We ran r²SCAN with HSE06's shift on amorphous Te0.49Sb0.29Ge0.22 (remark: a learned potential made the glass) and found that its optical constant n at 1550 nm is 5.308.

When amorphous As0.38Se0.35Ge0.27 is calculated with r²SCAN with HSE06's shift (remark: a learned potential made the glass), the optical constant n at 1550 nm is 3.244.

We ran r²SCAN with HSE06's shift on amorphous Se0.57Te0.37Ge0.06 (remark: a learned potential made the glass) and found that its optical constant n at 1550 nm is 3.568.

When amorphous Ge39S61 is calculated with r²SCAN with HSE06's shift (remark: a learned potential made the glass), the optical constant n at 1550 nm is 2.337.